Computed values

At the r²SCAN+rVV10 level, Ca4PuTe5 in I4/mmm shows a site moments (Pu) of 5.40 μB.
According to r²SCAN, Eu3Gd(PO4)4 in Cm has a site moments (Gd) of 6.89 μB.
According to r²SCAN+U, RbMgMoF6 in Imma has a site moments (Mo) of 1.74 μB.
According to r²SCAN, Au₂Sc₂Y in P4/mbm has a site moments (Y) of 0.10 μB and a site moments (Sc) of 0.08 μB.